Q: What does DFT-PBEsol give for 3-atom Nb cluster on a free-standing MoS2 monolayer with 1/16 of the top-layer S atoms removed (lowest form found, unreacted with the surface) (remark: the same calculation in r2SCAN+rVV10 missed its lab check; rests on an intact structure that is metastable against reacting with the surface; the program warned about an electronic state; the flat form isn't level)?
A: The cluster binding energy per atom with respect to atoms in vacuum (> 0 if bound) is 5.70 eV.

Task: estimate the HSE06+D3(BJ)//r²SCAN+rVV10 result for Ni_4 cluster on monolayer MoTe2 (lowest form found, unreacted with the surface) (remark: the same calculation in r2SCAN+rVV10 missed its lab check; an atom lies within the surface; rests on an intact structure that is metastable against reacting with the surface; the flat form isn't level).
Answer: cluster binding energy per atom with respect to atoms in vacuum (> 0 if bound) 2.88 eV and fragmentation energy into adsorbed clusters of 2 and 2 atoms 0.59 eV

Task: estimate the HSE06+D3(BJ)//r²SCAN+rVV10 result for Ti_6/SiO2(101) (α-cristobalite, 2.4 OSiMe3 nm⁻², 2.4 OH nm⁻²) (lowest form found, unreacted with the surface) (remark: the same calculation in r2SCAN+rVV10 missed its lab check; may include a change of the surface itself; an atom lies within the surface; a much lower form may have been missed; rests on an intact structure that is metastable against reacting with the surface; the program warned about an electronic state; the flat form may be barely stable, or a saddle; the heaped form may be barely stable, or a saddle; the flat form isn't level).
Answer: cluster binding energy per atom with respect to atoms in vacuum (> 0 if bound) 2.22 eV

Q: What does DFT-PBEsol give for a cluster of 6 platinum atoms on the otherwise adsorbate-free (110) face of rutile TiO2 (lowest form found, unreacted with the surface) (remark: the same calculation in r2SCAN+rVV10 missed its lab check; the program warned about an electronic state; depends on the slab's thickness)?
A: The cluster binding energy per atom with respect to atoms in vacuum (> 0 if bound) is 4.61 eV.